4H-zinc(II) sulfide in P63mc, #186, indium atom occupying a zinc lattice site (site 1 of 2), site fraction 1/16
functional: r2SCAN meta-GGA
substitution energy: 2.15 eV